First-principles data

According to DFT (r2SCAN), Tl2PdCr2S6 [C2/m] has an electron effective mass at 15° from the normal to the ab plane of 0.82 m₀, a b-axis electron effective mass of 2.1 m₀ and an electron effective mass m_e* at 15° from a of 5.5 m₀.